DFT results

We ran PET-OMat-S (machine-learned potential) on the (100) surface plane of orthorhombic ordered Hf₀.₅Zr₀.₅TiN in Cmmm (3.5 Å film) and found that its surface energy is 2.0 J/m2.

We ran rev-vdW-DF2 on titanium on the niobium site in tetragonal ordered Ta₀.₅Nb₀.₅C in P4/mmm (1 in 8) (remark: doubtful: it includes the strain energy of another functional's geometry) and found that its substitution energy is -0.8 eV.

When the (010) surface plane of monoclinic Au₃Ag in C2/m (5.7 Å film) is calculated with DFT (PBEsol), the surface energy is 1.2 J/m2.

When monoclinic CoGe in C2/m is calculated with PET-OMat-S (machine-learned potential), the formation energy is -0.2 eV/atom.

When monoclinic ordered Na₂Si₀.₅Ge₀.₅O₃ in Cm is calculated with DFT (PBEsol), the volume is 13 Å³/atom.

We ran r2SCAN+D4 on monoclinic ordered InGa₀.₅Al₀.₅O₃ in Cm and found that its electron effective mass is 0.25 m_e.

When WCr2Si6 in C222 is calculated with PET-OMat-S (machine-learned potential), the bulk modulus is 210 GPa.

We ran r2SCAN meta-GGA on rhombohedral TlIn in R-3m and found that its density of states within about 0.2 eV of the Fermi level is 0.459 states/eV per atom and its mean Fermi velocity is 12.08 10⁵ m/s.

When monoclinic ordered In₀.₆₂₅Ga₀.₂₅Al₀.₁₂₅P in Pm is calculated with HSE06@PBE, the calculated band gap is 1.7 eV.

When a 2D slab of orthorhombic SnO in Pnma (1 layer) is calculated with optB88-vdW, the electron affinity is 2.9 eV. Experiment gives SnO (P4/nmm) an electron affinity of 3.8 eV (printed film about 4 nm thick, UPS).

We ran DFT-LDA on monoclinic NiPO₃ in C2/m (remark: not the ground state) and found that its calculated gap between filled and empty levels is 0.134 eV.

We ran DFT (PBE) on the (111) surface of L12 TaCo3 in Pm-3m (8.3 Å film) (remark: doubtful: it includes the strain energy of another functional's geometry) and found that its surface energy is 2.8 J/m2.